First-principles data

Formula & Case & Functional & Remark & Result \\
\hline
α-cristobalite SiO$_2$(101) with 4.9 Q³ silanols/nm² & C atom (in C2H7GaN; bonded to 3 H and C) of the adsorbed product of the step O-GaEt2* + NH3 → O-GaEt(NH2)* + C2H6 (earlier: GaEt3 binds at O-H and loses Et as C2H6), coverage = 0.61/nm2 & PBEsol ΔSCF on r²SCAN+rVV10 geometries & not checked against measurements; the product may have lower forms & C 1s CLS (zero at C attached to 3 H and C in gas-phase Et3Ga) -0.04 eV \\
pristine β-Si$_3$N$_4$(0001) & C atom (bonded to 3 C and N; C-C 1.53 Å, C-N 1.56 Å) of intact adsorbed SiH2(NHtBu)2, coverage = 0.67/nm2 & r²SCAN ΔSCF on r²SCAN+rVV10 geometries & not checked against measurements; the surface is metastable, as it has a lower form; partly dissociated, with a bond stretched by over 18%; at best metastable, as a reacted form is lower & core-level C 1s binding-energy shift (relative to C bonded to N and 3 C in gaseous SiH2(NHtBu)2) 0.72 eV; initial-state part of the C 1s shift (relative to C bonded to N and 3 C in gaseous SiH2(NHtBu)2) 1.81 eV; final-state (screening) part of the C 1s shift (relative to C bonded to N and 3 C in gaseous SiH2(NHtBu)2) -1.09 eV \\
clean (0001) surface of ruthenium & C atom (bonded to 3 C) of intact adsorbed Pt(MeCp)Me3, coverage = 0.99/nm2 & r²SCAN ΔSCF on r²SCAN+rVV10 geometries & not checked against measurements; partly dissociated, with a bond stretched by over 18%; at best metastable, as a reacted form is lower & core-level C 1s binding-energy shift (relative to C bonded to 3 C and Pt in gaseous Pt(MeCp)Me3, after adding the adsorbate-free surface's work function) -1.40 eV; initial-state part of the C 1s shift (relative to C bonded to 3 C and Pt in gaseous Pt(MeCp)Me3, after adding the adsorbate-free surface's work function) 0.67 eV; final-state (screening) part of the C 1s shift (relative to C bonded to 3 C and Pt in gaseous Pt(MeCp)Me3, after adding the adsorbate-free surface's work function) -2.07 eV \\
(0001) face of wurtzite-structure ZnO after hydroxylation, carrying 5.6 OH bridges per nm² & C atom (in C2H6Al; bonded to 3 H and Al; C-Al 2.02 Å) of reacted AlMe3 (split into C2H6Al (on O) and CH3 (on Zn)), coverage = 0.92/nm2 & r²SCAN ΔSCF on r²SCAN+rVV10 geometries & not checked against measurements; the slab has an unscreened polarization field; other products may be lower & C 1s core-level shift with respect to C bound to 3 H and Al in gaseous TMA -2.79 eV; initial-state C 1s CLS (ref.: C bonded to 3 H and Al in gas-phase TMA, AlMe3) -1.23 eV; final-state part of the C 1s binding-energy shift vs. C bonded to 3 H and Al in gas-phase TMA -1.56 eV \\
amorphous InGaZnO4 with 6.9 OH per nm² & C atom (bonded to 3 H and C; one of 4 alike) of intact adsorbed Hf(NEtMe)4, coverage 0.43 per nm² & HSE06 ΔSCF on r²SCAN+rVV10 geometries & not checked against measurements; one small patch, and a learned potential made the glass; the surface is metastable, as it has a lower form; at best metastable, as a reacted form is lower & C 1s core-level shift vs. C bound to 3 H and another C in gas-phase TEMAH -0.27 eV \\
clean rutile SnO$_2$(110) & C atom (in C3H9Si; bonded to 3 H and Si; C-Si 1.85 Å; one of 2 alike) of reacted SiMe3Cl (split into C3H9Si (on O) and Cl (on Sn)), coverage = 0.78/nm2 & PBEsol ΔSCF on r²SCAN+rVV10 geometries & not checked against measurements; other products may be lower & C 1s binding energy minus that of C bonded to 3 H and one Si in Si(CH3)3Cl gas -0.76 eV \\
clean m-ZrO$_2$(-111) & C atom (bonded to 3 H and S) of intact adsorbed MeSH, coverage = 0.75/nm2 & r²SCAN ΔSCF on r²SCAN+rVV10 geometries & not checked against measurements; at best metastable, as a reacted form is lower & core-level C 1s binding-energy shift (relative to C bonded to 3 H and S in gaseous MeSH) -0.73 eV; initial-state part of the C 1s shift (relative to C bonded to 3 H and S in gaseous MeSH) 0.77 eV; final-state (screening) part of the C 1s shift (relative to C bonded to 3 H and S in gaseous MeSH) -1.50 eV \\
TiN(111) with NH adsorbed at 100% of the lattice positions that the next N atoms would occupy & C atom (bonded to 2 H, C and Al; one of 3 alike) of intact adsorbed AlEt3, coverage = 1.08/nm2 & RPBE ΔSCF on r²SCAN+rVV10 geometries & not checked against measurements; an idealized termination; the hole is probably overscreened in this small cell & core-level C 1s binding-energy shift (relative to C bonded to 2 H, C and Al in gaseous AlEt3, after adding the adsorbate-free surface's work function) -3.16 eV \\
a-HfO$_2$ (6.7 OH/nm²) & C atom (in a molecule with no bond to the surface; bonded to H, C and S; one of 2 alike) of intact adsorbed thiophene, coverage = 0.84/nm2 & PBEsol ΔSCF on r²SCAN+rVV10 geometries & not checked against measurements; one small patch, and a learned potential made the glass & core-level C 1s binding-energy shift (relative to C bonded to H, C and S in gaseous thiophene) -1.20 eV \\
4H-SiC with SiO$_2$ films on its polar faces (model 3) & C atom (bonded to 1 P at 1.92 Å and 3 Si at 1.92 to 1.95 Å; bonded to the added P; 1.2 Å into the 4H-SiC from the interface at the Si face (0001) of 4H-SiC) at a Si dangling bond (backed by three C) with P in place of the Si (charge 0; 0.5 Å into the 4H-SiC from the interface at the Si face (0001) of 4H-SiC) in a stack & PBEsol ΔSCF on HSE06 geometries & atoms' shifts narrowly missed their lab check; one small model of the interface & C 1s BE shift (reference: mean peak position inside defect-free 4H-SiC) 0.67 eV; C 1s core-level shift in the initial-state approximation, relative to the average for atoms inside the 4H-SiC in the absence of the defect 0.75 eV; C 1s CLS, final-state part (ref. mean line inside defect-free 4H-SiC) -0.08 eV \\
GaN(10-10) with coadsorbed NH$_2$ and H, one on each first-layer Ga and N atom, respectively & C atom (in C2H3O2, which has no bond to the surface; bonded to 3 H and C) of reacted acetic acid (split into C2H3O2 (with no bond to the surface) and H (on N)), coverage = 1.01/nm2 & PBEsol ΔSCF on r²SCAN+rVV10 geometries & not checked against measurements; other products may be lower & C 1s core-electron binding energy shift (ΔCEBE) relative to C bound to 3 H and C in an isolated AcOH molecule -2.42 eV \\
clean Si(111)(2×2), adatom–rest-atom model & C atom (in CH3In; bonded to 3 H and In) of reacted InMe3 (split into CH3In (on Si) and 2 × CH3 (on Si)), coverage = 0.65/nm2 & PBEsol ΔSCF on r²SCAN+rVV10 geometries & not checked against measurements; the real surface's full reconstruction is left out; other products may be lower & C 1s core-level shift (CLS) referenced to C with 3 H and one In as bonded neighbors in the free TMIn molecule -1.25 eV \\
bare zinc-blende ZnS(110) & C atom (bonded to 3 H and N; one of 2 alike) of intact adsorbed SiMe3(NMe2), coverage = 0.82/nm2 & HSE06 ΔSCF on r²SCAN+rVV10 geometries & not checked against measurements & XPS chemical shift of C 1s with respect to C bonded to 3 H and one N in gaseous (dimethylamino)trimethylsilane -0.22 eV \\
OH-terminated anatase TiO$_2$(001) (4.7 terminal OH nm⁻²) & C atom (in C4H13N2Si; bonded to 3 H and N; 2.2 Å above the adsorbate-free surface's top heavy atom) of the adsorbed product of the step O-H* + SiH(NMe2)3 → O-SiH(NMe2)2* + HNMe2, coverage = 0.78/nm2 & r²SCAN ΔSCF on r²SCAN+rVV10 geometries & not checked against measurements; the real surface's full reconstruction is left out; the product may have lower forms & C 1s core-level shift relative to C bonded to 3 H and N in gas-phase SiH(NMe2)3 -0.38 eV; ΔBE_initial(C 1s) vs. C bonded to 3 H and N in SiH(NMe2)3(g) 0.59 eV; ΔE$_{FS}$, final-state part of the C 1s CLS referenced to C bound to 3 H and N in gaseous HSi(NMe2)3 -0.97 eV \\
Ir(111), with a quarter layer of O in fcc hollows (2×2) & C atom (bonded to 3 H and N; one of 8 alike) of intact adsorbed Zr(NMe2)4, coverage 0.98 per nm² & PBEsol ΔSCF on r²SCAN+rVV10 geometries & not checked against measurements & core-level C 1s binding-energy shift (relative to C bonded to 3 H and N in gaseous Zr(NMe2)4, a mean over 8 such atoms, after adding the adsorbate-free surface's work function) -0.72 eV \\
clean (110) surface of molybdenum & C atom (bonded to 3 H and Si; one of 4 alike) of intact adsorbed SiMe3(NHSiMe3), coverage = 0.89/nm2 & RPBE ΔSCF on r²SCAN+rVV10 geometries & not checked against measurements; the hole is probably overscreened in this small cell; a charge-transfer final state, so the main line may lie higher & core-level C 1s binding-energy shift (relative to C bonded to 3 H and Si in gaseous SiMe3(NHSiMe3), a mean over 4 such atoms, after adding the adsorbate-free surface's work function) -0.02 eV \\
clean (110) surface of tungsten & C atom (in C10H10Hf; bonded to H and 2 C, and to 2 W of the surface; one of 2 alike) of reacted HfCp2Me2 (split into C10H10Hf (on W) and 2 × CH3 (on W)), coverage = 0.88/nm2 & PBEsol ΔSCF on r²SCAN+rVV10 geometries & not checked against measurements; other products may be lower & core-level C 1s binding-energy shift (relative to C bonded to H, 2 C and Hf in gaseous HfCp2Me2, after adding the adsorbate-free surface's work function) -0.63 eV \\
gaseous imidazole & C atom (bonded to H and 2 N), isolated molecule & all-electron r²SCAN ΔSCF on r²SCAN+rVV10 geometries & - & C 1s XPS peak shift in binding energy, referenced to C with 4 bonded H neighbours in CH$_4$ vapour 1.06 eV \\
a-Al$_2$O$_3$ (7.2 OH/nm²) & C atom (in a molecule with no bond to the surface; bonded to H, 2 C and Hf; one of 10 alike) of intact adsorbed HfCp2Me2, coverage = 0.90/nm2 & HSE06 ΔSCF on r²SCAN+rVV10 geometries & not checked against measurements; one small patch, and a learned potential made the glass; the surface is metastable, as it has a lower form & core-level C 1s binding-energy shift (relative to C bonded to H, 2 C and Hf in gaseous HfCp2Me2) -0.87 eV \\
AlN(0001) with 0.75 F per top-layer Al atom & C atom (bonded to H and 2 C) of intact adsorbed acetylacetone (enol), coverage = 1.00/nm2 & r²SCAN ΔSCF on r²SCAN+rVV10 geometries & not checked against measurements; the slab has an unscreened polarization field; a bond of the surface opens & C 1s XPS chemical shift vs. C bonded to H and 2 C in the free acetylacetone (Hacac) molecule 0.73 eV; initial-state part of the C 1s shift (relative to C bonded to H and 2 C in gaseous Hacac) 1.77 eV; final-state (screening) part of the C 1s shift (relative to C bonded to H and 2 C in gaseous Hacac) -1.04 eV \\
clean, distorted cubic TaN(100) surface & C atom (bonded to H, 2 C and Mg; one of 4 alike) of intact adsorbed MgCp2, coverage = 0.65/nm2 & r²SCAN ΔSCF on r²SCAN+rVV10 geometries & not checked against measurements; the thin slab distorts; the surface is metastable, as it has a lower form; partly dissociated, with a bond stretched by over 18%; the slab is probably too thin, so it may be 0.4 eV off & core-level C 1s binding-energy shift (relative to C bonded to H, 2 C and Mg in gaseous MgCp2, after adding the adsorbate-free surface's work function) -1.46 eV; initial-state part of the C 1s shift (relative to C bonded to H, 2 C and Mg in gaseous MgCp2, after adding the adsorbate-free surface's work function) 0.64 eV; final-state (screening) part of the C 1s shift (relative to C bonded to H, 2 C and Mg in gaseous MgCp2, after adding the adsorbate-free surface's work function) -2.10 eV \\
bare 4H-SiC(11-20) & C atom (in C4H12NSi; bonded to 3 H and Si; one of 2 alike) of reacted SiMe3(NMe2) (split into C4H12NSi (on C and Si) and CH3 (on Si)), coverage 0.93 per nm² & PBEsol ΔSCF on r²SCAN+rVV10 geometries & not checked against measurements; other products may be lower & XPS chemical shift of C 1s with respect to C bonded to 3 H and one Si in gaseous (dimethylamino)trimethylsilane 0.33 eV \\
zinc-blende indium(III) phosphide & complex of a vacancy on the phosphorus sublattice and carbon replacing phosphorus, charge 0, atom: C with 4 In at 2.18 to 2.26 Å, part of the defect & HSE06 ΔSCF on r²SCAN geometries & such values missed their lab check; one k-point can split like atoms by about 0.3 eV & C 1s BE shift referenced to the carbon-on-phosphorus defect with charge -1 0.42 eV \\
bare Ta(110) & C atom (in CH3Al; bonded to 3 H and Al) of the adsorbed product of the step AlMe2* → AlMe* + Me* (earlier: AlMe3 monomer dissociates at its bond to Me), coverage 0.81 per nm² & r²SCAN ΔSCF on r²SCAN+rVV10 geometries & not checked against measurements; the product may have lower forms; a charge-transfer final state, so the main line may lie higher & vacuum-referenced C 1s BE shift (adsorbate-free substrate's work function added) from the vapor-phase AlMe3 value for C with bonds to 3 H and Al -1.14 eV; final-state (screening) part of the C 1s shift (relative to C bonded to 3 H and Al in gaseous AlMe3, after adding the adsorbate-free surface's work function) -2.10 eV \\